{"formula": "tetragonal perovskite barium titanate", "case": "Zn_Ti defect", "xc": "DFT-HSE06", "remark": "the perfect host is probably unstable at 0 K; this charge state isn't settled", "shortest Zn–O bond length, q = 0 [angstrom]": 2.04, "distance of the Zn atom from the lattice site, charge 0 [angstrom]": 0.33}